Simulation summary

Calculations on NiSiGe in F-43m with optPBE-vdW yield a heat of formation of -0.14 eV/atom.

With r²SCAN, we obtain for MnGa2O4 in I-4 a heat of formation of -1.96 eV/atom.

With r2SCAN+rVV10, we obtain for tetragonal Cu2NiSc3 in #123 a heat of formation of -0.35 eV/atom.

With DFT-LDA, we obtain for trigonal SnAgCsCl6 in #149 a heat of formation of -1.24 eV/atom.

With WC, we obtain for tetragonal V2ScLuO8 in #119 a heat of formation of -3.16 eV/atom.

Calculations on monoclinic ZrHf2Sc3P6 in #12 with vdW-DF3-opt2 yield a heat of formation of -1.49 eV/atom.

Calculations on BaPtSn2Si in I4mm with optB86b-vdW yield a heat of formation of -0.69 eV/atom.

With r2SCAN+D3(BJ)-ATM, we obtain for rhombohedral ScFrSe2 in #166 a heat of formation of -1.82 eV/atom.

Calculations on tetragonal Ga2LuGe2 in #139 with PET-OMAD-S (machine-learned potential) yield a heat of formation of -0.19 eV/atom.

Calculations on tetragonal ordered SrTe0.25Se0.75 in #123 with SevenNet-l3i5 (machine-learned potential) yield a heat of formation of -1.96 eV/atom.

Calculations on TiWCN in I41md with DFT-LDA (remark: doubtful: it includes the strain energy of another functional's geometry) yield a heat of formation of -0.90 eV/atom.

Calculations on orthorhombic AlInBP3 in #31 with GGA-PBEsol yield a heat of formation of -0.20 eV/atom.

With r2SCAN+SOC, we obtain for Ti3NbPd8 in Immm (remark: doubtful: it includes the strain energy of another functional's geometry) a heat of formation of -0.60 eV/atom.

Calculations on orthorhombic CaAuCsTe2 in #67 with vdW-DF3-opt2 yield a heat of formation of -1.00 eV/atom.

With optB88-vdW, we obtain for Ga4B2As3Sb3 in P3m1 (remark: doubtful: it includes the strain energy of another functional's geometry) a heat of formation of 0.18 eV/atom.

Calculations on rhombohedral Fe3Cd2Si in #166 with rSCAN (remark: doubtful: it includes the strain energy of another functional's geometry) yield a heat of formation of 0.09 eV/atom.

Calculations on orthorhombic Ag2TeO4 in #70 with BLYP (remark: doubtful: it includes the strain energy of another functional's geometry) yield a heat of formation of -0.40 eV/atom.

Calculations on cubic Al2Ba in #227 with r²SCAN yield a heat of formation of -0.24 eV/atom.

Calculations on tetragonal Lu2SiO5 in #141 with GGA-PBEsol yield a heat of formation of -3.27 eV/atom.

With HSE, we obtain for monoclinic AlCuSeTe in #9 a heat of formation of -0.65 eV/atom.

With HSE, we obtain for orthorhombic InRbCsBr5 in #47 a heat of formation of -1.52 eV/atom.

With GGA-PBEsol, we obtain for tetragonal ZnAgBaAs2 in #119 a heat of formation of -0.55 eV/atom.

With HSE, we obtain for rhombohedral KLuO2 in #166 a heat of formation of -2.60 eV/atom.

With SevenNet-0+D3(BJ) (machine-learned potential), we obtain for tetragonal Hf2N2O in #139 a heat of formation of -2.23 eV/atom.